W3V (Fm-3m, cubic) / r²SCAN / shear elastic modulus 125 GPa / Young's modulus of elasticity 327 GPa
UHgO4 (Cmmm, orthorhombic) / r²SCAN / shear elastic modulus 26 GPa / Young's modulus of elasticity 71 GPa
VZrGe (P4/nmm, tetragonal) / r²SCAN / shear elastic modulus 85 GPa / Young's modulus of elasticity 216 GPa
ReYbB4 (Cmmm, orthorhombic) / r²SCAN / shear elastic modulus 198.3 GPa / Young's modulus of elasticity 460 GPa
LuSmP2 (R-3m, rhombohedral) / r²SCAN / shear elastic modulus 65 GPa / Young's modulus of elasticity 157 GPa
Pb4CuRb3 (Pmmn, orthorhombic) / r2SCAN+rVV10 / shear elastic modulus 7.9 GPa / Young's modulus of elasticity 20.2 GPa
Al2NiLi (Cmcm, orthorhombic) / r²SCAN / shear elastic modulus 22 GPa / Young's modulus of elasticity 61 GPa
TaCuAlH (P4/nmm) / r²SCAN / shear elastic modulus 50 GPa / Young's modulus of elasticity 136 GPa
BeFeMnSi (I-4m2, tetragonal) / r²SCAN / shear elastic modulus 99 GPa / Young's modulus of elasticity 251 GPa
CuTi3 (Pm-3m, cubic) / GGA-PBE / shear elastic modulus 7 GPa / Young's modulus of elasticity 20 GPa
AgZr2B2 (P63/mmc, hexagonal) / r²SCAN / shear elastic modulus 63 GPa / Young's modulus of elasticity 164 GPa
cubic perovskite RbHgF3 (Pm-3m) / r²SCAN / shear elastic modulus 16 GPa / Young's modulus of elasticity 44 GPa
RbAuSeS (Cmmm) / r2SCAN+rVV10 / shear elastic modulus 15 GPa / Young's modulus of elasticity 38 GPa
elpasolite Cs2NaScF6 (Fm-3m) / r²SCAN / shear elastic modulus 21.6 GPa / Young's modulus of elasticity 55 GPa
FeCr3B2 (Fdd2, orthorhombic), non-spin-polarized / GGA-PBE / shear elastic modulus 199 GPa / Young's modulus of elasticity 489 GPa
WBaO4 (I-42m, tetragonal) / r²SCAN / shear elastic modulus 12.7 GPa / Young's modulus of elasticity 35 GPa
Re2BaKO6 (Fm-3m, cubic) / r²SCAN / shear elastic modulus 106 GPa / Young's modulus of elasticity 271 GPa
Zn4Pt2MgNa (P4/mmm, tetragonal) / r²SCAN / shear elastic modulus 26 GPa / Young's modulus of elasticity 72 GPa
TaSiSb (P4/nmm, tetragonal) / r²SCAN / shear elastic modulus 104 GPa / Young's modulus of elasticity 252 GPa
FeWB (Pnma, orthorhombic) / r²SCAN / shear elastic modulus 176.7 GPa / Young's modulus of elasticity 440 GPa
AuYSi (P63/mmc, hexagonal) / r²SCAN / shear elastic modulus 52 GPa / Young's modulus of elasticity 135 GPa
Re3MoNb2RbTe6 (Pm, monoclinic) / r²SCAN / shear elastic modulus 13 GPa / Young's modulus of elasticity 32 GPa
IrOsLu2 (Fm-3m, cubic), non-spin-polarized / GGA-PBE / shear elastic modulus 69 GPa / Young's modulus of elasticity 179 GPa
hexagonal GaPtMn (P63/mmc, hexagonal) / r²SCAN / shear elastic modulus 48 GPa / Young's modulus of elasticity 129 GPa
Sr2TaO6B (P21, monoclinic) / r²SCAN / shear elastic modulus 53 GPa / Young's modulus of elasticity 136 GPa
B20 AlPt / r²SCAN / shear elastic modulus 83.6 GPa / Young's modulus of elasticity 221 GPa
Hg3CrO6 (P-1), no spin / r2SCAN+rVV10 / shear elastic modulus 17.5 GPa / Young's modulus of elasticity 47.4 GPa
Cr5B3 (I4/mcm, tetragonal) / r²SCAN / shear elastic modulus 214 GPa / Young's modulus of elasticity 523 GPa
CrMoB4 (R-3m, rhombohedral) / r²SCAN / shear elastic modulus 240 GPa / Young's modulus of elasticity 570 GPa
beta-Al3Y (R-3m, rhombohedral) / r²SCAN / shear elastic modulus 55.4 GPa / Young's modulus of elasticity 134 GPa
Ta2ScGdB6 (Pmc21, orthorhombic) / r²SCAN / shear elastic modulus 179 GPa / Young's modulus of elasticity 418 GPa
ZnIrScLu (P4/nmm, tetragonal) / r²SCAN / shear elastic modulus 47 GPa / Young's modulus of elasticity 124 GPa